First-principles data

## YCu3AsP [P-3m1], 2 + 2 superlattice
r²SCAN results
ρ: 6.862 g cm⁻³
mean nearest-neighbour distance: 2.503 Å
lattice constant a: 4.021 Å
unit-cell edge length c: 13.32 Å
mean separation ⟨d⟩ between phosphorus and its 3 closest neighbors: 2.371 Å
mean separation ⟨d⟩ between arsenic and its 3 closest neighbors: 2.440 Å

## ordered Mo₀.₅W₀.₅Cr₅ [Pmma, no. 51], superlattice, 2/2 stacking
GGA-PBEsol results
electronic density of states near the Fermi level (within about 0.4 eV): 0.776 states/eV per atom

## BiAl₂Cs₂AsH₂ [P3m1, no. 156], superlattice, 2/2 stacking
PET-MAD-S 1.6 (machine-learned potential) results
formation energy from the elements: -0.44 eV atom⁻¹

## SnSeS [Pc, no. 7], superlattice, 2/2 stacking
r²SCAN results
mean atomic volume: 30.7 A^3/atom

## ordered Ni₂Ge₀.₅Si₀.₅ [P4/mmm, no. 123]
mTASK results
electronic density of states near the Fermi level (within about 0.4 eV): 0.420 states/eV per atom

## PdIr₂CoSi₂Ge₂ [Pm, no. 6], superlattice, 1/1 stacking
r²SCAN results
electronic density of states near the Fermi level (within about 0.4 eV): 0.301 states/eV per atom

## ordered Cr₄In₀.₅Ga₀.₅ [P4/m, no. 83], superlattice, 1/1 stacking
r2SCAN+rVV10 results
remark: not the ground state; doubtful
electronic density of states near the Fermi level (within about 0.4 eV): 0.683 states/eV per atom

## MgTiIrZn [F-43m]
LAK results
electronic density of states near the Fermi level (within about 0.4 eV): 0.597 states/eV per atom